{"formula": "Au2InGa2", "sg": "P63/mmc", "xc": "r²SCAN", "width of the hyperbolic range of photon energy [eV]": 0.00, "chroma C*": 3, "lightness L*": 88, "redness a*": -2, "yellowness b*": -3, "least plasma energy over polarisations [eV]": 5.07}
{"formula": "ZrCu2SeS2", "sg": "No. 51", "xc": "r²SCAN", "volume [Å³ per atom]": 19.0}